Computed values

Cu_Si substitution at the CSL Σ5 (310)[001] symmetric tilt boundary in CaF2-structured CoSi2, one solute per 0.89 nm² of GB, occupying the Si site that is most compressed
functional: DFT-r2SCAN
remark: not checked against measurements
segregation energy from a substitutional site in bulk CoSi2 (negative if bound): -0.27 eV